Simulation summary

According to GGA-PBEsol, CuAu-type In₀.₅Ga₀.₅P (+3% (001) biaxial strain, out-of-plane dimension fixed) has an energy relative to the unstrained cell of 18.24 meV/atom and a mean in-plane stress, positive in tension of 4.361 GPa.
According to rev-vdW-DF2, BN (space group P-6m2) (-2% biaxial strain in the (0001) plane) has an energy relative to the unstrained cell of 25.53 meV/atom and a mean in-plane stress, positive in tension of -23.88 GPa.
According to r²SCAN, KTaO3 (space group Pm-3m) (+2.4% biaxial strain in the (001) plane, other dimensions held) has an energy relative to the unstrained cell of 22.25 meV/atom and a mean in-plane stress, positive in tension of 11.30 GPa.
According to WC, zinc-blende GaAs (space group F-43m) (-0.5% uniaxial strain along [110]) has an energy relative to the unstrained cell of 0.193 meV/atom and a uniaxial stress, positive in tension of -0.543 GPa.
At the revPBE+D3(BJ) level, w-indium(III) nitride ((0001) plane strained biaxially by +1.5%) shows an energy relative to the unstrained cell of 4.881 meV/atom and a mean in-plane stress, positive in tension of 3.370 GPa.
According to r²SCAN, α-germanium monotelluride (space group R3m) ((0001) plane strained biaxially by -1%) has an energy relative to the unstrained cell of 1.679 meV/atom and a mean in-plane stress, positive in tension of -0.943 GPa.
According to MACE-MPA-0+D3(BJ) (machine-learned potential), zinc(II) oxide (space group F-43m) (uniaxial strain ε = -3% along [111]) has an energy relative to the unstrained cell of 5.835 meV/atom and a uniaxial stress, positive in tension of -4.959 GPa.
At the GFN1-xTB (tight binding) level, moissanite-6H (silicon carbide) (+2.4% (11-20) biaxial strain, out-of-plane dimension fixed) shows an energy relative to the unstrained cell of 19.63 meV/atom and a mean in-plane stress, positive in tension of 11.06 GPa.
According to PBEsol+D3(BJ), stishovite (SiO2) (space group P42/mnm) (-2% uniaxial strain along [110]) has an energy relative to the unstrained cell of 6.155 meV/atom and a uniaxial stress, positive in tension of -13.03 GPa.
According to r²SCAN, tetragonal rutile stannic oxide (-3% (001) biaxial strain, out-of-plane dimension fixed) has an energy relative to the unstrained cell of 34.27 meV/atom and a mean in-plane stress, positive in tension of -15.72 GPa.
According to PET-OMAD-S (machine-learned potential), Os (space group P63/mmc) (+0.75% shear strain between [0001] and [1-100]) has an energy relative to the unstrained cell of 0.527 meV/atom and a shear stress of 1.603 GPa.
At the GGA-PBEsol level, zinc-blende indium(III) phosphide ((001) plane strained biaxially by +1.5%) shows an energy relative to the unstrained cell of 3.026 meV/atom and a mean in-plane stress, positive in tension of 1.269 GPa.